Calculated properties

According to r²SCAN, iron thiogallate in I-42m, no. 121 has an electron mass (in the ab plane) of 1.5 m_e and an electron mass (along c) of 0.85 m_e.

At the r²SCAN level, Rh5TaTi4 in P4/mmm, no. 123 shows an electrons per atom (filled shells, Ti 3d) of 2.7, a band centre from the Fermi level (filled shells, Ti 3d) of -2.68 eV, an electrons per atom (filled shells, Ta 5d) of 3.9, a band centre from the Fermi level (filled shells, Ta 5d) of -2.57 eV, an electrons per atom (filled shells, Rh 4d) of 8.3 and a band centre from the Fermi level (filled shells, Rh 4d) of -3.45 eV.

According to r²SCAN, ZrLaS3 in Cmcm, no. 63 has a unscreened plasma energy of free electrons of 2.74 eV, a least unscreened plasma energy over polarisations of 1.14 eV, a lowest plasmon of 17.39 eV, a sunlight absorbed by an opaque piece of 69 %, a daylight through a 10 nm film of 79 % and a width of hyperbolic range of 0.93 eV.

According to r²SCAN, SrCa3Pd8 in R3m has a bulk modulus of 101 GPa.

At the r²SCAN level, Cu2HfTeSe2 in C2/m shows a mean Bader basin volume (Cu) of 14.3 Å³, a mean Bader basin volume (Hf) of 13.9 Å³, a mean Bader basin volume (Te) of 35.9 Å³ and a mean Bader basin volume (Se) of 27.4 Å³.

According to r²SCAN, Al2CuLi2 in R-3m, no. 166 has a nearest neighbours (Li–Li) of 2.52 Å and a nearest neighbours (Cu–Al) of 2.54 Å.

At the r²SCAN level, SnGa2Mg3 in P4/mmm, no. 123 shows a states at the Fermi level of 0.35 per eV per atom.

According to r²SCAN, Np2Mo3Si4 in P21/c has a states at the Fermi level per eV per atom of its element (Np 6d) of 0.23, a states at the Fermi level per eV per atom of its element (Np 5f) of 0.67, a states at the Fermi level per eV per atom of its element (Mo 4d) of 0.86 and a states at the Fermi level per eV per atom of its element (Si 3p) of 0.094.